Computed values

When Ca2BiFeS5 (calcium bismuth iron sulfide) in Pnma, #62 is calculated with hybrid DFT (HSE06), the calculated band gap is 1.86 eV. When the (1 1 0) facet of CoNi2 intermetallic in Immm, #71 is calculated with DFT (r2SCAN), the adsorption energy of whole NH3 in r2SCAN is -0.87 eV. When WSi15C16 in I-43m, #217 is calculated with DFT (r2SCAN), the volume is 10.6 Å³ per atom. We ran r2SCANh on Ba24Ge7WO40 in I-4m2 (remark: the magnetic order is undecided) and found that its largest atomic moment is 0.60 μB and its magnetisation is 0.02 T.